Q: What does DFT-PBEsol give for Ta4AlSiC2 [Pm, No. 6] (20 GPa)?
A: The lattice parameter along the a axis is 4.642 angstrom, the b-axis length is 2.991 angstrom, the unit-cell parameter c is 7.377 angstrom, the ρ_calc is 13.15 g cm⁻³, the avg. NN distance r_NN is 2.168 angstrom and the d_avg (Ta site to first-shell neighbours) is 2.176 angstrom.

Q: What does GW (G0W0@PBE) give for wurtzite MgTe (+1.5% (0001) biaxial strain)?
A: The calculated VBM–CBM gap is 3.35 eV.
Experimentally, unstrained MgTe (β, wurtzite, P63mc) has a band gap of 3.49 eV (direct).